{"formula": "Al2As2GaP", "sg": "P3m1", "xc": "LDA", "volume per atom [Å3/atom]": 21.6}